RPBE ΔSCF on r2SCAN+rVV10 geometries run on uncovered (0001) face of ruthenium, surface Ru atom (bonded to H and 9 Ru, and to C of the adsorbate; level with the adsorbate-free surface's top heavy atom; one of 2 alike) beside reacted HfCp2Cl2 (split into C10H10ClHf (on Ru) and Cl (on Ru)), areal coverage of 0.99 per square nanometer (remark: its lab check passed, but had no case like this; other products may be lower) finished: core-level Ru 3d5/2 binding energy (from the Fermi level, calibrated to one measured line) = 279.76 eV, core-level Ru 3d5/2 binding-energy shift (relative to the substrate's own line) = -0.24 eV